Hf2O in P-3m1 by PBEsol => ρ_ab (phonon-limited, 300 K) 31.48 μΩ-cm, phonon-limited resistivity along the c axis at room temperature 11.56 μΩ-cm, electron-phonon coupling strength λ 0.330, 300 K electron mean free path 8.501 nm
V2CuC in R-3m, on the lattice of V2RhC by r2SCAN => ρ_ab (phonon-limited, 300 K) 36.28 μΩ-cm, phonon-limited resistivity along the c axis at room temperature 38.54 μΩ-cm, electron-phonon coupling strength λ 0.585, 300 K electron mean free path 2.861 nm
AlPt2Sc in P63/mmc, in the ScPt2Sn lattice by r2SCAN => ρ_ab (phonon-limited, 300 K) 26.06 μΩ-cm, phonon-limited resistivity along the c axis at room temperature 35.19 μΩ-cm, electron-phonon coupling strength λ 0.540, 300 K electron mean free path 4.935 nm
PdTi2N in R-3m by r2SCAN => ρ_ab (phonon-limited, 300 K) 17.93 μΩ-cm, phonon-limited resistivity along the c axis at room temperature 54.84 μΩ-cm, electron-phonon coupling strength λ 0.332, 300 K electron mean free path 6.248 nm
AlZr4AsN2 in P-6m2, in the Ti4AlAsN2 lattice by r2SCAN => ρ_ab (phonon-limited, 300 K) 23.57 μΩ-cm, phonon-limited resistivity along the c axis at room temperature 30.07 μΩ-cm, electron-phonon coupling strength λ 0.314, 300 K electron mean free path 8.640 nm
PtW4 in R-3m by r2SCAN => ρ_ab (phonon-limited, 300 K) 45.99 μΩ-cm, phonon-limited resistivity along the c axis at room temperature 26.46 μΩ-cm, electron-phonon coupling strength λ 0.650, 300 K electron mean free path 3.242 nm
WAl5 in P6322 by PBEsol => ρ_ab (phonon-limited, 300 K) 10.08 μΩ-cm, phonon-limited resistivity along the c axis at room temperature 15.21 μΩ-cm, electron-phonon coupling strength λ 0.165, 300 K electron mean free path 22.65 nm
AlCo2Si2 in P-3m1 by PBEsol => ρ_ab (phonon-limited, 300 K) 7.525 μΩ-cm, phonon-limited resistivity along the c axis at room temperature 11.16 μΩ-cm, electron-phonon coupling strength λ 0.160, 300 K electron mean free path 18.09 nm
ZnYMgCa in P4mm by r2SCAN => ρ_ab (phonon-limited, 300 K) 42.56 μΩ-cm, phonon-limited resistivity along the c axis at room temperature 39.16 μΩ-cm, electron-phonon coupling strength λ 0.432, 300 K electron mean free path 5.006 nm
Al3Ni2Ti in P4/mmm by PBEsol => ρ_ab (phonon-limited, 300 K) 13.80 μΩ-cm, phonon-limited resistivity along the c axis at room temperature 18.39 μΩ-cm, electron-phonon coupling strength λ 0.255, 300 K electron mean free path 9.654 nm
TiTa3N2 in P3m1 by r2SCAN => ρ_ab (phonon-limited, 300 K) 27.76 μΩ-cm, phonon-limited resistivity along the c axis at room temperature 15.15 μΩ-cm, electron-phonon coupling strength λ 0.523, 300 K electron mean free path 5.625 nm
LaScS2 in R3m by r2SCAN => ρ_ab (phonon-limited, 300 K) 26.00 μΩ-cm, phonon-limited resistivity along the c axis at room temperature 59.87 μΩ-cm, electron-phonon coupling strength λ 0.164, 300 K electron mean free path 11.91 nm
Ti3AsN2 in P63/mmc, in the Ti3AuN2 lattice by PBEsol => ρ_ab (phonon-limited, 300 K) 52.68 μΩ-cm, phonon-limited resistivity along the c axis at room temperature 41.20 μΩ-cm, electron-phonon coupling strength λ 0.833, 300 K electron mean free path 2.546 nm
CuNiTi4 in P4/mmm by r2SCAN => ρ_ab (phonon-limited, 300 K) 26.02 μΩ-cm, phonon-limited resistivity along the c axis at room temperature 61.03 μΩ-cm, electron-phonon coupling strength λ 0.393, 300 K electron mean free path 5.702 nm
In3MgBa in I-4m2 by PBEsol => ρ_ab (phonon-limited, 300 K) 26.24 μΩ-cm, phonon-limited resistivity along the c axis at room temperature 52.44 μΩ-cm, electron-phonon coupling strength λ 0.437, 300 K electron mean free path 8.611 nm
Zr4CSb2P in P-3m1 by r2SCAN => ρ_ab (phonon-limited, 300 K) 66.21 μΩ-cm, phonon-limited resistivity along the c axis at room temperature 53.31 μΩ-cm, electron-phonon coupling strength λ 0.507, 300 K electron mean free path 4.064 nm